Computed values

r2SCAN+rVV10 gives an unsupported 8-cation-layer (011) slab cleaved from ferroelectric o-HfO2 (Pca21) (bulk P along [001], 3 surface oxygen per face per 37 Å² cell replaced, each by 2 fluorine atoms) (remark: not checked against measurements) a mean bond length of F bound to 2 cations (inside the film) of 2.13 Å, a mean Bader charge of F bound to 2 cations (inside the film) of -0.79 e, a mean bond length of F bound to 3 cations (inside the film) of 2.23 Å and a mean Bader charge of F bound to 3 cations (inside the film) of -0.81 e.